Simulation summary

Calculations on trigonal Zr2SnPtSe8 (P3m1) (+1% (0001) biaxial strain) with r²SCAN+D3(BJ) (remark: without LO-TO splitting) yield a maximum zone-center phonon frequency (no LO-TO splitting) of 261 cm-1.